Computed values

| compound | symmetry | system | functional | lattice constant a [Å] | unit-cell edge length c [Å] | average bond length at the dopant site (7 nearest neighbors) [Å] | lattice volume change on a per-atom basis [%] |
|---|---|---|---|---|---|---|---|
| Li$_2$ThAs$_2$ | No. 164 | As-site Te (Te$_\text{As}$), 1 out of 18 | r2SCAN | 4.306 | 7.029 | 2.965 | 0.780 |